Simulation summary

Q: What does PBEsol give for a (100) slab of VO2 (vanadium(IV) oxide) [I4/m, no. 87] (10.0 Å film)?
A: The net moment is 0.33 μB/atom.

Task: estimate the HSE06 result for AlInSc (11-20) [P-6m2, no. 187] (13.9 Å film).
Answer: work function 4.25 eV

Q: What does r²SCAN give for ordered Cd0.125Hg0.125Zn0.75Te [Cm, no. 8]?
A: The mean distance from Te to its 4 nearest neighbours is 2.699 Å.

Q: What does PBEsol give for Ni substituting for Rh in C15 LuRh2 [Fd-3m] (1 in 16)?
A: The density of states within about 0.4 eV of the Fermi level is 0.734 states/eV per atom.

Q: What does SevenNet-0 (machine-learned potential) give for Cu4MnHgGe2Te8 [Amm2]?
A: The bulk modulus is 50 GPa.

Task: estimate the vdW-DF-cx result for the point defect Cd_Bi in a sheet of Bi2In2Sb2Te9 (1 in 4) (remark: doubtful).
Answer: work function 5.15 eV

Task: estimate the r²SCAN result for In substituting for Ag in Pd5AgP [P4/mmm] (1 in 4).
Answer: density of states within about 0.4 eV of the Fermi level 0.438 states/eV per atom

Task: estimate the PBEsol+SOC result for Ir2SnU2 (100) [P4/mbm, no. 127] (3.8 Å film).
Answer: work function 3.58 eV